Calculated properties

lanthanum manganese cobalt germanide (La<sub>2</sub>Mn<sub>3</sub>CoGe<sub>4</sub>) [C222, #21] was studied in GGA-PBEsol, where its volume equals 17.2 Å³/atom.

Within HISS, LaCu<sub>2</sub>Ga<sub>3</sub> intermetallic [P6/mmm, #191] (+1.6% biaxial strain in the (10-10) plane) is found to have a volume of 17.8 Å³/atom.